Computed values

Zr2Sb in I4/mmm by r²SCAN => density 7.42 g/cm³, energy above competing phases -26 meV/atom, cohesive energy 5.39 eV/atom, states at Fermi level 0.64 per eV per atom
UOs2Be2 in I4/mmm, #139 by r²SCAN => lead of parallel spins over the best other order 17.1 meV per magnetic atom
Ca2FeTeCl4 in P-3m1 by r²SCAN+U+rVV10 => density 3.05 g/cm³, states at Fermi level 0.02 per eV per atom
MnFe3O8 in C2/m, #12 by r²SCAN => net magnetic moment 0.0 μB per atom